First-principles data

CsMnI3 (P63/mmc), (11-20) surface, ending in half a plane of I over CsMnI
functional: r2SCAN+U+rVV10
perpendicular relaxation of the outermost iodine atoms away from the slab's central plane: -0.04 Å

β-zirconium (110), terminated by Zr over Zr
functional: r2SCAN
perpendicular relaxation of the outermost zirconium atoms away from the slab's central plane: -0.08 Å

ordered Ba$_{0.2}$Sr$_{0.8}$O (31$\bar{2}$) (C2/m, monoclinic), terminated by BaSr$_{4}$O$_{5}$ over BaSr$_{4}$O$_{5}$
functional: r2SCAN
perpendicular relaxation of the outermost oxygen atoms away from the slab's central plane: -0.10 Å
perpendicular relaxation of the outermost strontium atoms away from the slab's central plane: -0.07 Å
perpendicular relaxation of the outermost barium atoms away from the slab's central plane: 0.18 Å

Nb$_{2}$Ir$_{2}$InSb (001) (I$\bar{4}$2d, tetragonal), terminated by half a plane of Ir over Nb$_{2}$InSb
functional: r2SCAN
perpendicular relaxation of the outermost iridium atoms away from the slab's central plane: -0.36 Å

CaMgAg (Pnma), (101) surface, ending in CaAg over Ca
functional: r2SCAN
perpendicular relaxation of the outermost calcium atoms away from the slab's central plane: -0.05 Å
perpendicular relaxation of the outermost silver atoms away from the slab's central plane: -0.20 Å

ordered Ba$_{0.5}$Sr$_{0.5}$TiO$_{3}$ (101) (P4/mmm, tetragonal), terminated by half a plane of SrO over TiO$_{2}$
functional: r2SCAN
perpendicular relaxation of the outermost oxygen atoms away from the slab's central plane: -0.05 Å
perpendicular relaxation of the outermost strontium atoms away from the slab's central plane: -0.20 Å

MgV$_{4}$O$_{10}$ (01$\bar{1}$) (P$\bar{1}$, triclinic), terminated by VO over O
functional: r2SCAN+U
perpendicular relaxation of the outermost vanadium atoms away from the slab's central plane: -0.53 Å
perpendicular relaxation of the outermost oxygen atoms away from the slab's central plane: 0.14 Å

BiAlS$_{3}$ (10$\bar{2}$) (P2$_{1}$/c, monoclinic), terminated by S over Bi
functional: r2SCAN+rVV10
perpendicular relaxation of the outermost sulfur atoms away from the slab's central plane: 0.06 Å

FeIr$_{4}$ (101) (I4/m, tetragonal), terminated by half a plane of Fe over Ir
functional: r2SCAN
perpendicular relaxation of the outermost iron atoms away from the slab's central plane: -0.20 Å

ScAsS$_{3}$ (001) (Pnma, orthorhombic), terminated by S over As
functional: r2SCAN+rVV10
perpendicular relaxation of the outermost sulfur atoms away from the slab's central plane: 0.07 Å

K$_{2}$SrCr$_{2}$O$_{8}$ (01$\bar{1}$5) (R$\bar{3}$m, rhombohedral), terminated by O over 2 O
functional: r2SCAN
perpendicular relaxation of the outermost oxygen atoms away from the slab's central plane: 0.05 Å

Ge5Te4Se (I4/mmm), (1110) surface, ending in Ge5Te4Se over Ge5Te4Se
functional: r2SCAN+rVV10
perpendicular relaxation of the outermost tellurium atoms away from the slab's central plane: 0.02 Å
perpendicular relaxation of the outermost selenium atoms away from the slab's central plane: -0.22 Å